Calculated properties

According to HSE06, cubic Y$_{3}$Al intermetallic [Pm-3m] has a N(E) within ~0.2 eV of E$_{F}$ of 0.909 states/eV per atom and a Fermi-surface average of v$_{F}$ of 4.005 10⁵ m/s.

At the mBEEF level, tetragonal LuHfZr$_{2}$N (lutetium hafnium zirconium nitride) [P4/mmm] shows a N(E) within ~0.2 eV of E$_{F}$ of 0.887 states/eV per atom.

According to MS-PBEl, 1T-SiTe$_{2}$ (+1.2% biaxial strain in the (0001) plane) has a N(E) within ~0.2 eV of E$_{F}$ of 0.442 states/eV per atom and a Fermi-surface average of v$_{F}$ of 4.699 10⁵ m/s.

At the HISS+SOC level, Pd3AuZn4 [P4/mmm] shows a N(E) within ~0.2 eV of E$_{F}$ of 0.192 states/eV per atom.

At the LDA level, cubic Ta$_{2}$WTi intermetallic [Fm-3m] (on the lattice of Ta2WRu) shows a N(E) within ~0.2 eV of E$_{F}$ of 1.292 states/eV per atom.

At the PBEsol level, MoPt2-type WPt$_{2}$ shows a N(E) within ~0.2 eV of E$_{F}$ of 0.555 states/eV per atom and a Fermi-surface average of v$_{F}$ of 5.623 10⁵ m/s.

According to AM05, hexagonal Pt$_{2}$Cu intermetallic [P6$_{3}$/mmc] has a N(E) within ~0.2 eV of E$_{F}$ of 0.917 states/eV per atom.

According to r²SCAN+SOC, Sc3AsS2 [P-3m1] has a N(E) within ~0.2 eV of E$_{F}$ of 0.451 states/eV per atom.

According to r²SCAN, Ti3WIr2 [P4/mmm] has a N(E) within ~0.2 eV of E$_{F}$ of 0.649 states/eV per atom, a directionally averaged bare plasma frequency of 3.895 eV, an intraband plasma frequency ω$_{p}$ (E ∥ ab) of 4.325 eV, an unscreened plasma frequency along c of 2.845 eV, a direction-averaged ρλ of 13.39 10⁻¹⁶ Ω m² and a resistivity–mean free path product in the basal plane of 10.59 10⁻¹⁶ Ω m².

At the r²SCAN+SOC level, tetragonal ZnAu$_{2}$Al intermetallic [P4/mmm] shows a N(E) within ~0.2 eV of E$_{F}$ of 0.220 states/eV per atom and a Fermi-surface average of v$_{F}$ of 12.23 10⁵ m/s.

According to MS-PBEl, tetragonal Ni$_{6}$AlSi (nickel aluminum silicide) [P4/mmm] has a N(E) within ~0.2 eV of E$_{F}$ of 0.554 states/eV per atom, a spin polarisation in the vicinity of the Fermi level of -65.83 % and a maximum local spin moment of 0.246 Bohr magnetons.

At the PBEsol level, CaOs2Al3 [P4/mmm] shows a N(E) within ~0.2 eV of E$_{F}$ of 0.696 states/eV per atom, an isotropic shear modulus μ (Hill approximation) of 70.54 GPa, a Hill-averaged Young's modulus of 176.8 GPa, a single-crystal elastic constant C11 of 203.6 GPa, a single-crystal elastic constant C12 of 95.38 GPa and a single-crystal elastic constant C13 of 85.98 GPa.

At the PBEsol level, rhombohedral GaAuBi$_{2}$ intermetallic [R3m] shows a N(E) within ~0.2 eV of E$_{F}$ of 0.538 states/eV per atom, a Fermi-surface average of v$_{F}$ of 5.966 10⁵ m/s, an isotropic shear modulus μ (Hill approximation) of 3.11 GPa, a Hill-averaged Young's modulus of 9.12 GPa, a single-crystal elastic constant C11 of 47.96 GPa and a single-crystal elastic constant C12 of 41.41 GPa.

At the SCAN+rVV10 level, monoclinic VAl intermetallic [P2$_{1}$/m] shows a N(E) within ~0.2 eV of E$_{F}$ of 0.584 states/eV per atom and a Fermi-surface average of v$_{F}$ of 3.034 10⁵ m/s.

According to MS-B86bl, trigonal In$_{3}$P$_{2}$As [P-3m1] (+1% uniaxial strain along [0001]) has a N(E) within ~0.2 eV of E$_{F}$ of 0.457 states/eV per atom.

At the r²SCAN+D3(BJ) level, Ta2Ti3VC3 [P3m1] shows a N(E) within ~0.2 eV of E$_{F}$ of 0.713 states/eV per atom.

According to revTPSS, trigonal BaLaPd$_{2}$P$_{2}$ (barium lanthanum palladium phosphide) [P-3m1] has a N(E) within ~0.2 eV of E$_{F}$ of 0.261 states/eV per atom.

At the r²SCAN level, rhombohedral LaPt$_{4}$Al$_{3}$ intermetallic [R-3m] (+2.25% biaxial strain in the (11-20) plane) shows a N(E) within ~0.2 eV of E$_{F}$ of 0.249 states/eV per atom, an E$_{strain}$ of 11.48 meV/atom and an average in-plane stress (tensile positive) of 4.483 GPa.

According to MS-PBEl, trigonal In$_{2}$Ga$_{2}$Sb$_{3}$As [P3m1] (-1.5% biaxial strain in the (0001) plane) has a N(E) within ~0.2 eV of E$_{F}$ of 0.075 states/eV per atom and an average in-plane stress (tensile positive) of -1.588 GPa.

According to r²SCAN+rVV10, tetragonal Hf$_{3}$ZrCN$_{2}$ [I4mm] has a N(E) within ~0.2 eV of E$_{F}$ of 0.466 states/eV per atom.

At the LDA+SOC level, CaYS2 [P4/mmm] shows a N(E) within ~0.2 eV of E$_{F}$ of 0.281 states/eV per atom and a Fermi-surface average of v$_{F}$ of 8.041 10⁵ m/s.

At the HSE06 level, orthorhombic V$_{3}$C$_{2}$N [Immm] (+1.5% biaxial strain in the (001) plane, other dimensions held) shows a N(E) within ~0.2 eV of E$_{F}$ of 0.436 states/eV per atom.

According to HSEsol, trigonal Si$_{5}$C [P3m1] has a N(E) within ~0.2 eV of E$_{F}$ of 0.027 states/eV per atom.

According to WC, BaNiPF [P4/nmm] (+1.6% biaxial strain in the (001) plane) has a N(E) within ~0.2 eV of E$_{F}$ of 0.405 states/eV per atom.

According to PBEsol+SOC, tetragonal Sr$_{2}$Fe$_{2}$OSe$_{2}$F$_{2}$ [I4/mmm] (at 12 GPa) has a N(E) within ~0.2 eV of E$_{F}$ of 0.611 states/eV per atom, a maximum local spin moment of 2.943 Bohr magnetons and a largest absolute orbital contribution to an atom's magnetic moment of 0.029 Bohr magnetons.

At the vdW-DF2 level, cubic CaCdCu$_{4}$ intermetallic [F-43m] shows a N(E) within ~0.2 eV of E$_{F}$ of 0.558 states/eV per atom.

According to r²SCAN+SOC, tetragonal Al$_{5}$GaSn intermetallic [P4/mmm] has a N(E) within ~0.2 eV of E$_{F}$ of 0.386 states/eV per atom.

According to r²SCAN, Hf4CO [P2/m] has a N(E) within ~0.2 eV of E$_{F}$ of 0.666 states/eV per atom, an isotropic shear modulus μ (Hill approximation) of 99.70 GPa, a Hill-averaged Young's modulus of 250.8 GPa, an isotropic Poisson ratio (VRH) of 0.258, a v$_{L}$ (polycrystal) of 4.847 km/s and a polycrystalline transverse sound velocity of 2.770 km/s.

At the PBEsol level, hexagonal ScTiSnN (scandium titanium tin nitride) [P-6m2] shows a N(E) within ~0.2 eV of E$_{F}$ of 0.495 states/eV per atom, an isotropic shear modulus μ (Hill approximation) of 87.85 GPa, a Hill-averaged Young's modulus of 216.9 GPa, a single-crystal elastic constant C11 of 247.6 GPa, a single-crystal elastic constant C12 of 83.80 GPa and a single-crystal elastic constant C13 of 74.70 GPa.

At the LDA level, monoclinic Fe$_{5}$Ga intermetallic [C2/m] (+2.4% uniaxial strain along [010]) shows a N(E) within ~0.2 eV of E$_{F}$ of 0.614 states/eV per atom, a spin polarisation in the vicinity of the Fermi level of 0.76 % and a maximum local spin moment of 2.325 Bohr magnetons.

According to AM05, hexagonal ZrVB$_{4}$ (zirconium vanadium boride) [P6/mmm] has a N(E) within ~0.2 eV of E$_{F}$ of 0.314 states/eV per atom.

At the PBEsol level, CaPtSn [P4/nmm] shows a N(E) within ~0.2 eV of E$_{F}$ of 0.583 states/eV per atom.